Calculated properties

Q: What does r2SCAN+rVV10 give for the reaction O-H* + Hf(OiPr)4 → O-Hf(OiPr)3* + iPrOH (Hf(OiPr)4 = tetraisopropoxohafnium) at a full inhibitor layer of bis(dimethylamino)dimethylsilane (bound by SiMe2(NMe2)2 + H* → SiC4H12N* + C2H7N; 1.7 per nm²), less one molecule per cell, on amorphous HfO2 with 6.7 OH per nm² (1.19 nm² cell) (remark: one patch of a glass that a learned potential made)?
A: The Bader partial charge on the reacting H atom in the transition-state structure is 0.61 e and the Bader partial charge on the reacting Hf atom in the transition-state structure is 2.66 e.